First-principles data

[DD-RSH-CAM] Sr3Ga3Ge2SbO14 in P321: calculated smallest direct gap = 7.262 eV